Computed values

Q: What does DFT (PBEsol) give for SnGe3STe2Se in P1 (remark: doubtful: the cell and its end members may not have kept one structure)?
A: The enthalpy of mixing ΔH_mix from the Pm end members SnGe₃STe₃ and SnGe₃SSe₃ is -2.920 meV/atom.